[optB88-vdW//rev-vdW-DF2] reaction Rh(C2H4)(Cp)* → Rh(Cp)* + C2H4* on Rh(111) (remark: this method puts whole depositions too far uphill): energy change of the surface reaction, each species adsorbed on its own = -0.18 eV
[HISS] an O vacancy with added H near the interface of amorphous Al2O3 on amorphous SiO2, 0.6 Å into the amorphous Al2O3 from interface 1 (remark: one site in one model; the glass itself may hold the carrier; includes a wider rearrangement of the stack; the same calculation in HSE06 missed its lab check): +1/-1 trap level above the valence band edge of amorphous Al2O3 = 5.56 eV